DFT results

* B₇NP₆ [I-4m2], biaxial ε_∥ = +3%, (001) plane: mBJ hole effective mass (harmonic mean over directions) 0.376 m0
* InO₇Pt₂Y [Imma]: HISS (remark: doubtful) hole effective mass (harmonic mean over directions) 1.482 m0
* BiKMg₂RbSb [Amm2]: r²SCAN (remark: doubtful) hole effective mass (harmonic mean over directions) 0.494 m0
* NSbSe [P2₁/c]: r2SCAN+D3(BJ) hole effective mass (harmonic mean over directions) 0.294 m0
* HfO₈Zr₃ [P1], biaxial ε_∥ = -0.75%, (001) plane: r²SCAN hole effective mass (harmonic mean over directions) 1.987 m0, strain energy per atom 1.896 meV atom⁻¹, ⟨σ_∥⟩ (tension positive) -3.256 GPa
* MgSnPBi [I212121]: r²SCAN (remark: doubtful: the gap is so narrow that the bands may be inverted) hole effective mass (harmonic mean over directions) 0.085 m0
* α-cristobalite germanium oxide: LDA hole effective mass (harmonic mean over directions) 2.287 m0
* BiFeNa₂O₄ [P2/m], using the Na₂TlFeO₄ cell parameters: GGA-PBEsol hole effective mass (harmonic mean over directions) 0.663 m0, maximum site-projected spin moment 3.764 μ_B
* PbZrO3 [Pbam], +3% biaxial strain in the (001) plane: rev-vdW-DF2 hole effective mass (harmonic mean over directions) 0.660 m0
* Cd₂MgN₄W [I-42m]: GGA-PBEsol hole effective mass (harmonic mean over directions) 2.699 m0
* Be₇HgS₅Se₃ [P3m1]: r2SCAN+rVV10 hole effective mass (harmonic mean over directions) 0.735 m0, median optical transition energy 7.219 eV
* CsH₈Pd₂Rb₃ [P-4], P = 4 GPa: LDA (remark: doubtful) hole effective mass (harmonic mean over directions) 7.332 m0
* Mo₂Se₄Te₂W [P3m1], uniaxially strained by +3.6% along [11-20], zero transverse strain: SOGGA hole effective mass (harmonic mean over directions) 0.661 m0
* BrI₃Na₂ [C2/m]: GGA-PBEsol (remark: doubtful) hole effective mass (harmonic mean over directions) 1.399 m0
* C4H10Br2CuN10 [P-1], at 4 GPa: HSE06+D3(BJ) hole effective mass (harmonic mean over directions) 2.092 m0, maximum site-projected spin moment 0.670 μ_B
* Cd₃Mg₂O₆Zn [P2/m]: r²SCAN (remark: doubtful) hole effective mass (harmonic mean over directions) 0.792 m0